compound & space group & method & remark & result \\
\hline
ThOS(001) [P4/nmm] deposited on Au₂O₃(110) [Fdd2] & - & r²SCAN+rVV10 & - & shortest interatomic distance across the interface 1.62 Å; interface dipole potential step ΔV -0.668 eV \\
CsPbF₃(110) [Pm-3m] deposited on BaSnO₃(110) [Pm-3m] & - & r²SCAN+rVV10 & - & work of separation W_sep 1.24 J/m2; shortest interatomic distance across the interface 2.06 Å; interface dipole potential step ΔV -0.868 eV \\
Cu₂O(111) [Pn-3m] deposited on Mg₂GeO₄(111) [Fd-3m] & - & r²SCAN+rVV10 & - & work of separation W_sep 2.13 J/m2; shortest interatomic distance across the interface 1.80 Å; interface dipole potential step ΔV -1.15 eV \\
SnSe₂(0001) [P-3m1] deposited on AlInN₂(110) [Pmc2₁] [wurtzite (10-10)] & - & r²SCAN+rVV10 & - & work of separation W_sep 0.743 J/m2; shortest interatomic distance across the interface 1.92 Å; interface dipole potential step ΔV 0.887 eV \\
Pnnm NiSb2(110) on P63/mmc Mg(0001) & - & r²SCAN+rVV10 & - & work of separation W_sep 1.75 J/m2; shortest interatomic distance across the interface 2.61 Å; CPD 0.898 eV \\
Al(110) [Fm-3m] deposited on TlBiTe₂(01-12) [R-3m], coincidence cell 3 & - & r²SCAN+rVV10 & this method failed a lab check: work of separation & work of separation W_sep 0.666 J/m2 \\
Ti₂NbO₆ & C2 & r2SCAN & - & cell volume per atom 10.8 A^3/atom \\
BaNiF₆(11-20) [R-3m]/Al₂O₃(0001) [R-3c] heterostructure & - & r²SCAN+rVV10 with HSE06 band edges & - & ΔEv (BaNiF₆ relative to Al₂O₃) -2.35 eV; ΔEc (BaNiF₆ relative to Al₂O₃) -6.57 eV \\